Computed values

compound, system, theory, remark, result
Ru(0001) (clean surface), "reaction MoOF4 → MoF4* + O*, slab cell with a surface area of 1.01 nm²", rev-vdW-DF2//r2SCAN+rVV10, r2SCAN+rVV10 missed its lab check on barriers; a lower path may exist; a structure isn't fully relaxed; an unconfirmed saddle; the adsorbed molecule has a nearly broken bond, barrier height measured from the adsorbed state 0.37 eV
bare Mo(110) slab, "C atom (bonded to 3 H and N; one of 4 alike) of intact adsorbed SiMe2(NMe2)2, adsorption density 0.89 nm⁻²", r2SCAN ΔSCF on r2SCAN+rVV10 geometries, "its lab check passed, but had no case like this; at best metastable, as a reacted form is lower", "C 1s binding energy (referenced to the Fermi level, calibrated to one measured line) 286.08 eV"
4H-carborundum, "silicon self-interstitial, 4H polytype, charge -1, spin 1/2, about C1 symmetry, nucleus: Si with 4 C at 1.82 to 1.91 Å and 1 Si at 2.48 Å, 2.48 Å from the atom with the most spin", DD-PBE0 on HSE06 geometries, this charge is never the stable one, atomic spin population (Voronoi partitioning) 0.036 electrons
decomposition of adsorbed Al(C₂H₅)₃Cl to adsorbed Al(C₂H₅)₂Cl and adsorbed C₂H₅ on Al/Rh-terminated RhAl(110), -, r2SCAN+rVV10//rev-vdW-DF2, this method puts whole depositions too far uphill, "energy change of the surface reaction, each species adsorbed on its own -0.85 eV"
the reaction Ni(tmeda)Cl2* + SiH3* → Ni(tmeda)Cl* + SiH3Cl* on Ni/Si-terminated NiSi(111), tmeda: tetramethylethylenediamine, rev-vdW-DF2, this method puts whole depositions too far uphill, "energy change of the surface reaction, each species adsorbed on its own -0.80 eV"
Ga₂O₃ (amorphous), "reaction Ga-O + H2O → Ga-OH + H-O of one molecule with one Ga-O bond, site selected for a low-lying product state, Ga–O distance 1.79 Å, first shell of 4 O for the attacked Ga and 2 Ga for the leaving O, Ga–O–Ga = 103°", r2SCAN+rVV10, a learned potential made the glass; other bonds change too; the attacked bond doesn't fully break, ΔZPE‡ relative to the separated gas molecule and glass host -0.02 eV; ΔE_ZPE for the reaction (starting from the free gas and the empty glass) 0.11 eV
m-hafnium(IV) oxide, "hafnium-site vacancy, total spin moment of 1 μB in the -3 charge state and 0 μB in the -4 charge state", HISS, one charge is never the lowest (negative U), mass-weighted displacement ΔQ between charge states -3 and -4 3.58 amu^½ Å; largest atomic displacement between the -3 and -4 charge states 0.24 angstrom
"Y-doped polar orthorhombic (Pca2_1) Hf₀.₅Zr₀.₅O₂ with Y on 6.25% of cation sites, compensating vacancies on 1.56% and uncompensated vacancies on 3.12% of the O sites", "σ = 0, one Hf₁₅Zr₁₅Y₂O₆₁ SQS supercell, coherent polarization reversal with polar/spacer layer exchange", PBEsol, not checked against measurements; an electronic state is unsure, E_reversed − E_initial (dopants fixed in place) 16.8 meV per formula unit; spontaneous polarization P_s (half the switched charge along c) 48.1 μC/cm²
aqueous equilibrium [CdF3(H2O)2]⁻ + F⁻ ⇌ [CdF4]²⁻ + 2 H2O, -, r2SCAN-D4/SMD//B3LYP-D4 with no outer waters, the same calculation in ωB97M-V/SMD missed its lab check; the method's mean absolute error on like measurements is 8.8 log units, log10 of the stability constant at 25 °C 8.0
aqueous Si(NHSiH3)2(NH2)-NHSiH3, before any attack on the bond shown by the dash, B3LYP-D4/C-PCM, -, length of the Si–N bond to the leaving group 1.724 angstrom
Al-terminated C2/m CuAl(001) with one adsorbed C atom per cell, "cut with its top layer 0.22 Å above the next (Al) layer, termination variant 1, 146 Å² surface cell, cell with β = 125°", r2SCAN + Boltzmann transport, this method missed its lab check on pure metals; the bare face reconstructs in this cell, "diffusivity of surface scattering, 1 - p (0 if perfectly specular) 0.703; thickness-normalized surface resistivity contribution, Δρ·t per surface, thick film, current-direction average 16.48 μΩ cm nm; (ρ − ρ_bulk)·d per surface of a thick film, current parallel to [010] 12.73 μΩ cm nm; (ρ − ρ_bulk)·d per surface of a thick film, current parallel to [100] 20.22 μΩ cm nm; defect cross-section for diffuse scattering 19.7 Å²; surface-defect resistivity increase times thickness, referred to the clean surface, per 1 nm⁻² of defects 4.62 μΩ cm nm"
gaseous As2, name: diarsenic, ωB97X-D3(BJ), -, Hirshfeld partial charge on each arsenic atom 0.00 e